Simulation summary

At the RPBE//rev-vdW-DF2 level, CH3N(C)CH2CH2NCH/NiAl(110) with mixed Al/Ni termination (remark: the same calculation in rev-vdW-DF2 missed its lab check) shows a reaction energy to form it from the gases CH4, NH3 and H2 of 8.68 eV.
At the RPBE//rev-vdW-DF2 level, N adatom on the Rh(111) surface with an initial CH3C areal density of 5.0 nm⁻² (lateral cell area: 1.01 nm²) (remark: the same calculation in rev-vdW-DF2 missed its lab check on clean surfaces) shows a ΔEf [NH3(g)/H2(g) reference] of 1.02 eV and an E_ads − E_ads(clean surface), positive if weaker of 0.26 eV.
According to rev-vdW-DF2, cyclic CH2CHCHCHCHCH adsorbed on the Si-terminated (10-11) surface of hexagonal MoSi2 (remark: this method missed its lab check) has a ΔEf [CH4(g)/H2(g) reference] of 5.77 eV.
At the optB88-vdW//rev-vdW-DF2 level, AlH(hfac) adsorbed on Ir(111) (hfac: hexafluoroacetylacetonate) (remark: the same calculation in rev-vdW-DF2 missed its lab check; a bond is so stretched that an adsorbate may be little more than its pieces; some starts fell apart, so it may be short-lived) shows an energy of formation from Al(s), H2O(g), CH4(g), HF(g) and H2(g) of 5.07 eV.
According to r2SCAN+rVV10//rev-vdW-DF2, atomic H adsorbed on Mo(110) precovered with 1.1 PhEt per nm² (1.75 nm² cell, PhEt: ethylbenzene) (remark: the same calculation in rev-vdW-DF2 missed its lab check on clean surfaces) has an energy of formation from H2(g) of -0.80 eV.
According to RPBE//rev-vdW-DF2, CoCp adsorbed on Si-terminated CoSi2(111) precovered with 2.0 Co(Cp) per nm² (1.49 nm² cell) (remark: the same calculation in rev-vdW-DF2 missed its lab check on clean surfaces) has a reaction energy of formation from solid cobalt, gaseous CH4 and gaseous H2 of 6.11 eV.
According to rev-vdW-DF2, RuCl2(CO) adsorbed on Ru(0001) precovered with 9.8 O per nm² (1.02 nm² cell) (remark: this method missed its lab check on clean surfaces; the layer rearranges into a higher form than its reference, and a lower one may exist) has an energy of formation from Ru(s), CH4(g), H2O(g), HCl(g) and H2(g) of 1.07 eV.
At the rev-vdW-DF2 level, Ru(CH2C(CH)CH2) adsorbed at the (100) face of RuAl with Al termination (remark: this method missed its lab check) shows a reaction energy of formation from solid ruthenium, gaseous CH4 and gaseous H2 of 4.94 eV.